HSE06 run on Tl6WO12 in R-3, on the lattice of Bi6WO12 finished: computed band gap = 1.33 eV
r²SCAN run on rhombohedral Lu₆UO₁₂ finished: computed smallest direct gap = 1.871 eV
GGA-PBEsol run on vanadium tungsten chromium nitride V₄WCr₃N₄ in Amm2 finished: volume = 9.8 Å³ per atom
PET-OMAD-S (machine-learned potential) run on Ba-Ca-Au compound Ba₂CaAu in Pmmn finished: lowest optical phonon at the zone centre (negative if imaginary) = 15.74 cm⁻¹